At the PBEsol+DMFT level, a Rh-for-Zr substitution in c-trizirconium tetranitride (I-43d) (16.7% Rh-doped) shows a largest local d moment surviving at long times in the paramagnet of 0.305 μB and a largest instantaneous d-shell moment m_inst of 1.349 μB.